Computed values

When B on the N site (B_N) in AlN (aluminium nitride) (in the growth environment that most promotes this defect) is calculated with r2SCAN with HSE06 band edges, the E_form (EF at midgap) is 4.26 eV.
When the SrP15(1-10) surface (P-1, No. 2) (outermost layer half a layer of Sr, subsurface P) is calculated with r2SCAN+rVV10, the outward relaxation of surface Sr atoms relative to the slab center is -0.48 Å.